First-principles data

Q: What does r2SCAN give for Ba2CaBiO6 (Fm-3m)?
A: The net magnetic moment is 0.10 μB per atom.

Q: What does r2SCAN+rVV10 give for AgInTe2 (R3m)?
A: The elastic constant (C11) is 62.9 GPa, the elastic constant (C12) is 41.9 GPa, the elastic constant (C13) is 27.6 GPa, the elastic constant (C33) is 61.5 GPa, the elastic constant (C44) is 9.2 GPa and the elastic constant (C14) is -3.8 GPa.